Computed values

Ca5Sm2Rh (C2/m) / PBEsol / formation energy from the elements -0.2 eV/atom
hexagonal Sm₆Ni₁₅As₁₀ (No. 176) / r2SCAN+rVV10 / minimum plasma energy ħω_p over all directions 1.18 eV / maximum plasma frequency 2.69 eV / plasma frequency ω_p along a 1.18 eV / intraband plasma frequency for b-axis polarisation 1.18 eV / plasma frequency along the c axis 2.69 eV / r.m.s. velocity on the Fermi surface 1.73 10⁵ m/s
orthorhombic MgZrSb₂O₈ (No. 71) / DD-r2SCANH with spin-orbit coupling / theoretical bandgap energy 4.8 eV
tetragonal Pt₅HgZn₄ (120) (No. 83) / r2SCAN / E_surf 1.4 J m⁻²
cubic La₃Bi (No. 221) / r2SCAN / V/N 33 Å^3/atom
monoclinic Mg₆(NO₃)(OH)₇F₄ (No. 4) / r2SCAN+rVV10 / bulk modulus 46 GPa
orthorhombic Sc₃GeSe₂ (No. 71) / r2SCAN, for the best-conducting or the mean polarisation (remark: above a zero of ε1 at 1.04 eV that is too damped to count) / lowest plasmon energy (best-conducting or mean polarization) 17.97 eV
tetragonal PdCu₂Te (No. 139) / phonons alone in r2SCAN, at 300 K / electron mean free path λ at 300 K (r2SCAN) 4.4 nm
cubic Zn₄Se₃S (210) (No. 215) / r2SCAN / E_surf 0.8 J m⁻²
Rb4Zn6Ga4SnBi12 (I-43m), no spin / r2SCAN / formation energy from the elements -0.2 eV/atom
monoclinic Ca₂W₃O₈ (No. 8) / r2SCAN+U / density 7.69 g/cm³ / E_hull (compound itself excluded from the hull) 170 meV/atom
tetragonal CsGa₂SbTe₂ (No. 115) / r2SCAN+rVV10 / net spin moment 0.0 μB/atom
monoclinic SiTeS (No. 14) / r2SCAN+rVV10 / shear modulus G 7 GPa / Young's modulus (Y) 18 GPa
triclinic Sb₈O₈BrCl₃F₄ (No. 1) / Meep, on r2SCAN+rVV10 with the gap of HSE06 / extinction ratio of the wire-grid polariser at a wavelength of 193 nm 47.0 dB / transmittance of the wire-grid polariser at a wavelength of 193 nm 27 %
tetragonal Sn₅Te₄I (No. 87) / r2SCAN+rVV10 / net spin moment 0.0 μB/atom
rhombohedral bismuth ferrite (No. 161) / r2SCAN+U / theoretical V(dE_g/dV) 1.16 eV / band gap pressure coefficient -10.8 meV per GPa / theoretical change in the minimum direct gap per unit volumetric strain 1.56 eV / magnetic moment enhancement for a volume increase of 1% 0.17 %
triclinic Hf₂MoO₆ (No. 2) / r2SCAN+U (remark: without scattering by spins) / r2SCAN+U phonon thermal conductivity in the a direction at 300 K from Boltzmann transport theory 25.14 W m-1 K-1 / κ_lat,b (300 K, BTE, r²SCAN+U) 15.60 W m-1 K-1 / κ_ph ∥ c (300 K, BTE, r2SCAN with Hubbard U) 18.23 W m-1 K-1 / maximum directional κ_L at 300 K from the r2SCAN+U phonon Boltzmann transport equation 25.15 W m-1 K-1 / r2SCAN+U BTE mean phonon thermal conductivity at 300 K neglecting phonon-isotope scattering 19.62 W m-1 K-1
CuAu-ordered CuAlSe2 (P-4m2) / r2SCAN / dω/dP of the highest-frequency Γ-point mode 5.09 cm⁻¹ per GPa / −∂ln ω/∂ln V of the highest-frequency phonon at Γ 0.95 / pressure slope dν/dP of the highest-wavenumber Raman band 5.09 cm⁻¹ per GPa / minimum Grüneisen parameter of zone-center modes above 50 cm⁻¹ -1.22 / bulk modulus under hydrostatic pressure 73 GPa / ω_max(Γ) without LO-TO splitting 390 cm-1
tetragonal Tb₂MnVO₈ (No. 119), temperature: 300 / Boltzmann equation in r2SCAN+rVV10 / mean ratio of phonon line width to phonon frequency at 300 K (DFT-BTE, r2SCAN) 2.08 % / Wigner coherence term as a fraction of the total lattice thermal conductivity at 300 K (r2SCAN, Boltzmann transport) 3.91 %
cubic Hf₃TiO₈ (No. 215) / PBEsol / shear modulus G 54 GPa / Young's modulus (Y) 151 GPa
PdCdAs (I4/mmm) / r2SCAN / bulk modulus 95 GPa
AlS (C2/m) / HSE06 / theoretical minimum direct band gap 2.50 eV
monoclinic Hg₂As₃P (No. 5) / strained cells' levels (r2SCAN, without spin-orbit coupling) / hole deformation potential 1.2 eV
InSiTe3 (R-3), temperature: 600, bands: hse06, carriers: electrons, doping: 19 / r2SCAN's bands fitted to HSE06's (with spin-orbit coupling) / band-gap energy of the bands employed, from HSE06 with spin-orbit coupling (SOC) 1.10 eV